SCAN run on MgSSeZn in No. 156, (112̄0) facet, 10.1 Å film finished: electron affinity = 3.43 eV